r2SCAN+rVV10 gives tetrakis(dimethylamido)hafnium adsorbed on a full inhibitor layer of acetylacetone (enol) (bound by Hacac + OH* → C5H7O2* + H2O; 2.0 per nm²), less one molecule per cell, on amorphous TiO2 with 4.1×10¹⁴ OH/cm² (A = 1.46 nm² per cell) (remark: one patch of a glass that a learned potential made) a d(Hf_ads–O_surf), shortest of 2.27 Å, a d(N_ads–Ti_surf), shortest of 2.17 Å, a z-position of the precursor Hf relative to the top heavy atom of the undisturbed layer of -0.7 Å and a net charge of the adsorbed molecule by Bader charge analysis of 0.20 e.